First-principles data

Within r2SCAN+rVV10, one NH3 molecule in SiO2 (amorphous, low density) (transition state at a single cell's bottleneck: centre to nearest atom of the empty glass 2.74 Å, ring composition 8 Si and 8 O, shortest guest–glass separation H···O 2.21 Å) (remark: the glass is a bond-switching model; the top is approximate, as no saddle converged) is found to have an overall charge on the molecule by Bader partitioning of 0.01 e, a maximum intramolecular bond distance of 1.017 Å, a largest single-atom displacement of the glass network of 0.17 Å and a deformation energy of the glass of 0.07 eV.